{"formula": "hexagonal B1 Pt4 Sr1", "sg": "P6/mmm, hexagonal", "case": "Ir dopant on a Pt site (6-fold site), 1 in 24", "xc": "HSE06 hybrid DFT", "electronic density of states near the Fermi level (within about 0.4 eV) [states/eV per atom]": 0.390}
{"formula": "tetragonal Ag1 Ta8", "sg": "I4/mmm, tetragonal", "case": "In dopant on an Ag site, 1 in 5", "xc": "DFT (PBEsol)", "electronic density of states near the Fermi level (within about 0.4 eV) [states/eV per atom]": 0.899}
{"formula": "tetragonal Ca1 Ge2 Rh2 Sr1", "sg": "P4mm, tetragonal", "xc": "DFT (PBEsol)", "electronic density of states near the Fermi level (within about 0.4 eV) [states/eV per atom]": 0.563, "isotropic shear modulus μ (Hill approximation) [GPa]": 35.27, "VRH-averaged elastic modulus E [GPa]": 86.34, "single-crystal elastic constant C11 [GPa]": 143.3, "single-crystal elastic constant C12 [GPa]": 54.28, "single-crystal elastic constant C13 [GPa]": 38.19}
{"formula": "triclinic As1 In7 N6", "sg": "P1, triclinic", "xc": "DFT (PBEsol)", "electronic density of states near the Fermi level (within about 0.4 eV) [states/eV per atom]": 0.066}
{"formula": "Y3Se2", "sg": "P-3m1", "case": "Te substituting for Se, 1 in 14", "xc": "rMS-RPBEl", "electronic density of states near the Fermi level (within about 0.4 eV) [states/eV per atom]": 0.697}
{"formula": "Se4 Sn1 Zr1", "case": "Ga dopant on a Sn site in a sheet, 16.7% Ga", "xc": "r2SCAN meta-GGA", "electronic density of states near the Fermi level (within about 0.4 eV) [states/eV per atom]": 0.329}
{"formula": "orthorhombic Nb2 Ru5 Ta1", "sg": "Pbam, orthorhombic", "case": "W dopant on a Ta site, 1 in 4", "xc": "DFT (PBEsol)", "electronic density of states near the Fermi level (within about 0.4 eV) [states/eV per atom]": 0.591}
{"formula": "tetragonal Rh2 Ta1 V5", "sg": "P-4m2, tetragonal", "xc": "BEEF-vdW", "electronic density of states near the Fermi level (within about 0.4 eV) [states/eV per atom]": 1.039}